{"formula": "tetragonal Li2Al3AsS4", "sg": "I-4m2, no. 119", "xc": "DFT (r2SCAN)", "modulus of rigidity [GPa]": 28, "modulus of elasticity in tension [GPa]": 72}
{"formula": "hexagonal Mn3Fe3Ge2B", "sg": "P-62m, no. 189", "xc": "DFT (r2SCAN)", "modulus of rigidity [GPa]": 88, "modulus of elasticity in tension [GPa]": 222}